formula  case  theory  remark  infrared intensity per cell for polarization perpendicular to the surface [km/mol]
β-Si3N4(0001) surface terminated with 6.0 NH2 and 6.0 NH per nm²  band of the antisymmetric C-H stretch of CH2 bonded to C and Si (one mode per cell) at the reacting site after the step N-H* + Si(nPr)(OMe)3 → N-Si(nPr)(OMe)2* + MeOH, 1.5 nm² cell  DFT (PBEsol)  not checked against measurements; the product may have lower forms  4.6
α-cristobalite SiO2(101) with 4.9 single silanols per nm²  band of the antisymmetric deformation of CH3 bonded to Si (4 modes per cell) at the reacting site after the step O-H* + SiMe3(OMe) → O-SiMe2(OMe)* + CH4, 1.6 nm² cell  r²SCAN+rVV10  not checked against measurements; the product may have lower forms  6.4
otherwise clean Si(001)-2×1  band of the symmetric Si-H stretch of SiH2 bonded to two Ge (one mode per cell) at the reacting site before the step SiH2* → SiH* + H* (bridging neighbouring atoms of two dimers in one row (Ge and Ge)), 2.4 nm² cell  rev-vdW-DF2  not checked against measurements  36